An added O atom (bonded to 3 In at 2.06 to 2.17 Å; 2.5 Å into the amorphous InGaZn4O7 from the interface) at interstitial O (charge 0; 2.5 Å into the amorphous InGaZn4O7 from the interface) in a stack of amorphous Al2O3 on an amorphous InGaZn4O7 substrate was studied in hybrid DFT (HSE06) (remark: one small model of the interface; includes a wider rearrangement of the stack; atoms move off their sites), where its intrinsic-atomic-orbital (IAO) charge of O (ground state) equals -0.89 e.
An O atom (bonded to 3 Al at 1.77 to 1.85 Å; 3.2 Å from the defect's centre; 3.5 Å into the amorphous Al2O3 from the interface) at an O vacancy (charge +2; 1.2 Å into the amorphous Al2O3 from the interface) in a stack of amorphous Al2O3 on an amorphous InGa3Zn2O8 substrate was studied in hybrid DFT (HSE06) (remark: one small model of the interface; includes a wider rearrangement of the stack; atoms move off their sites), where its intrinsic-atomic-orbital (IAO) charge of O (ground state) equals -0.89 e.